Simulation summary

In3PSb2 in Pmm2 / PBEsol / lowest zone-center optical phonon frequency (negative if imaginary): 32.39 cm-1 / lattice thermal conductivity (κ_xx + κ_yy + κ_zz)/3 at 300 K: 7.001 W/(m·K) / lattice thermal conductivity (κ_xx + κ_yy + κ_zz)/3 at 300 K with one isotope per element: 7.021 W/(m·K)
Hg2GeSiAs4 in I-4 / optB88-vdW (remark: without LO-TO splitting) / highest Γ-point phonon frequency: 346 cm-1
GaAlAsSb in Pmm2, -1.5% biaxial strain in the (001) plane / PET-OMAD-S (machine-learned potential) / strain-induced change in total energy: 3.055 meV per atom / ⟨σ_∥⟩ (tension positive): -1.278 GPa
LiMn2GaO4 in I-42m / HSE06 (remark: not the ground state) / density ρ: 4.237 g/cm3 / ⟨d_NN⟩: 1.930 angstrom / cell length a: 4.648 angstrom / unit-cell parameter c: 9.089 angstrom / average nearest-neighbor distance at the 4-coordinate Mn site: 2.049 angstrom
post-aragonite strontium carbonate in Pmmn / PBEsol / ε_s: 24.0 [observed: SrCO3 (strontianite, Pnma): static permittivity 8.85 (at 1 MHz)]
Rb2MnGeS4 in I-42m / PBEsol / average volume per atom: 24.7 Å³/atom
Cr2FePd2 in Cmcm / PBEsol / Voigt-Reuss-Hill Poisson ratio ν_VRH: 0.359 / longitudinal acoustic velocity (polycrystalline average): 5.386 km s⁻¹ / speed of sound (shear waves, polycrystal): 2.525 km s⁻¹ / θ_D from the mean sound velocity: 363.1 K
NbAsP in C2/m, +2.4% shear strain between [001] and [010] / PBEsol (remark: without LO-TO splitting) / highest Γ-point phonon frequency: 376 cm-1
AuSbAs in P3m1 / PBEsol / elastic stiffness c33: 125.1 GPa / elastic stiffness c44: 64.11 GPa / Voigt-Reuss-Hill Poisson ratio ν_VRH: 0.344 / longitudinal acoustic velocity (polycrystalline average): 3.714 km s⁻¹ / speed of sound (shear waves, polycrystal): 1.812 km s⁻¹ / θ_D from the mean sound velocity: 218.0 K
SrFe2S4 in I4/m, in the unit cell of BaFe2S4 / LDA+U / maximum site-projected spin moment: 3.709 μ_B
ScIn2N3 in P-3m1, biaxial ε_∥ = -0.75%, (0001) plane / r²SCAN / strain-induced change in total energy: 2.129 meV per atom / ⟨σ_∥⟩ (tension positive): -3.391 GPa
Ba5CaSr2Ta4O18 in P-6 / MACE-MPA-0 (machine-learned potential) / enthalpy of formation: -3.13 eV atom⁻¹
TaMoS3Te in P3m1 / r2SCAN+D3(BJ) / density of states within about 0.2 eV of the Fermi energy: 0.256 states/eV per atom / spin polarisation near the Fermi level: -39.76 % / maximum site-projected spin moment: 0.362 μ_B
VAu4 in I4/mmm, -3% biaxial strain in the (001) plane / r2SCAN-L / calculated electronic band gap: 0.00 eV
Zr3Ir2In3 in P-62m / PBEsol / density of states within about 0.2 eV of the Fermi energy: 0.358 states/eV per atom / modulus of rigidity (Hill average): 61.57 GPa / polycrystalline Young's modulus (Hill): 160.9 GPa / elastic stiffness c11: 225.2 GPa / elastic stiffness c12: 105.5 GPa / elastic stiffness c13: 107.9 GPa
NbCo2Zn in Fm-3m, +1.2% biaxial strain in the (001) plane / PET-OMat-S (machine-learned potential) (remark: without LO-TO splitting) / highest Γ-point phonon frequency: 221 cm-1
elpasolite Cs2LiLuCl6 / DD-r2SCANH / calculated smallest direct gap: 8.544 eV
magnesium boronitride in P4/mmm / PET-MAD-S 1.6 (machine-learned potential) (remark: without LO-TO splitting) / highest Γ-point phonon frequency: 1748 cm-1
BaSrZn2Sn2 in P-3m1 / r2SCAN+SOC / density of states within about 0.2 eV of the Fermi energy: 0.198 states/eV per atom
WRu2Ni in P4/mmm, [001] axis strained uniaxially by -2% / HSE06 / average volume per atom: 13.1 Å³/atom
Ca2AgZn in P4/mmm / r²SCAN / density of states within about 0.2 eV of the Fermi energy: 0.737 states/eV per atom / isotropically averaged Drude plasma energy: 6.189 eV / ω_p (basal plane): 6.307 eV / c-axis Drude plasma frequency: 5.944 eV / ρ_0λ averaged over transport directions: 9.889 10⁻¹⁶ Ω m² / bulk resistivity × MFP, basal plane: 9.692 10⁻¹⁶ Ω m²
ZnRuGa in Pmmm / SOGGA / compression modulus: 142 GPa
Zn4OTe3 in P-43m / PBEsol (remark: without LO-TO splitting) / highest Γ-point phonon frequency: 339 cm-1
TaV3Mo4 in Pmmm / PBEsol / bulk resistivity at room temperature: 6.0 μΩ·cm